Calculated properties

Boltzmann equation in the hybrid HSE06 predicts that In2Si2O7 in C2/m has a share of the lattice thermal conductivity that is tunnelling between modes at 300 K by the Boltzmann equation in HSE06 of 2.91 %, a ratio of the best direction's lattice thermal conductivity to the worst's at 300 K by the Boltzmann equation in HSE06 of 1.34, a lattice thermal conductivity in its worst direction at 300 K by the Boltzmann equation in HSE06 of 7.97 W/(m K), a mean width of the phonons, as a share of their frequency, at 300 K by the Boltzmann equation in HSE06 of 1.64 %, a mean lattice thermal conductivity at 300 K by the Boltzmann equation in HSE06 of 9.06 W/(m K) and a mean lattice thermal conductivity in HSE06 at 300 K in grains of 20 nm of 3.38 W/(m K).